| Crystal | Space group | Functional | Electrical resistivity of a square nanowire 8 nm wide at 300 K [uOhm cm] |
|---|---|---|---|
| Al3CuSr | I4mm, no. 107 | PBEsol | 24.3 |
| ZrN | P63/mmc | PBEsol | 11.0 |
| SnTi2Hf3B8 | P-6m2, no. 187 | PBEsol | 25.4 |
| Ni2TcNb5B6 | Amm2, no. 38 | PBEsol | 39.2 |
| Ti5LiC4O2 | P-3m1, no. 164 | PBEsol | 24.6 |
| ZrSiSe | P4/nmm, no. 129 | PBEsol | 67.2 |
| InBaO | Pmma, no. 51 | PBEsol | 35.4 |
| BeZr3B5 | P-62m, no. 189 | PBEsol | 23.1 |
| Co2LuSi2 | I4/mmm, no. 139 | PBEsol | 19.5 |
| CsPt9CuSiAs2 | Amm2 | PBEsol | 37.4 |
| Sc3TaN4 | P63/mmc | PBEsol | 78.2 |